First-principles data

Calculations on Li4Au2Te3 (space group P-3m1) with r2SCAN+D4 with the gap of HSE06, with independent particles yield a k (film, λ = 248 nm) of 1.42 and a film n at 248 nm of 2.90.
With the Boltzmann equation for a metal (r2SCAN, scaled by Ziman's formula, with PBEsol's spin-orbit correction), we obtain for KAg3Au2 (space group P6/mmm) (spin-orbit: if heavy) a phonon-limited resistivity at 77 K from the Ziman formula (r2SCAN, including any spin-orbit correction) of 1.89 μΩ·cm.
With HSE06, we obtain for LiNbO3 (space group Pna21) a ΔE_f of -2.6 eV atom⁻¹. Experiment gives LiNbO3 (R3c) a formation enthalpy of -1338 kJ/mol, or -2.774 eV/atom.
With PBEsol, we obtain for Y3BO (space group C2/m) a total magnetic moment per atom of 0.0 μ_B/atom.
With r2SCAN+rVV10, we obtain for MgSb2S4 (space group C2/m) a calculated density of 3.64 g/cm³ and a cohesive energy (E_coh) of 3.52 eV atom⁻¹.
Calculations on CdZnSiTe4 (space group I-4) with r2SCAN yield a ΔE_f of -0.4 eV atom⁻¹.
Calculations on AlVO4 (space group P-1) with r2SCAN+U yield a ΔE_f of -2.8 eV atom⁻¹.
With r2SCAN0, we obtain for ZrO2 (space group C2/m) a total magnetic moment per atom of 0.0 μ_B/atom.
Calculations on MoO2Br2 (space group Cm) with r2SCAN yield a calculated density of 3.36 g/cm³ and a cohesive energy (E_coh) of 4.16 eV atom⁻¹.
Calculations on CuPt-ordered InAs0.5P0.5 with HSE06 yield a calculated band gap of 0.8 eV.
With r2SCAN+U, we obtain for Co2MnGa2O8 (space group C2/m) a G-modulus of 88 GPa and a Young's modulus (Y) of 220 GPa.
Calculations on Tl3PbZrTe4I (space group C2/c) with r2SCAN+rVV10 yield a mean atomic volume of 35 A^3/atom.